Simulation summary

Q: What does SOGGA give for Mn₂FeNi(1 0 0) surface in I4̄m2 (7.0 Å film) (remark: doubtful: it includes the strain energy of another functional's geometry)?
A: The surface energy is 3.47 J/m2.